DFT results

* Cu3Te2 (P-3m1): PET-OMAD-S (machine-learned potential) bulk modulus B 75 GPa
* tetragonal ordered Hf$_{0.25}$Zr$_{0.25}$Ti$_{0.5}$N (#139): PET-OMAD-S (machine-learned potential) bulk modulus B 267 GPa
* Na2ScBO4 (I-4): DFT-PBEsol bulk modulus B 82 GPa
* ScRhPtAu (Pmmm): PET-MAD-S 1.6 (machine-learned potential) bulk modulus B 171 GPa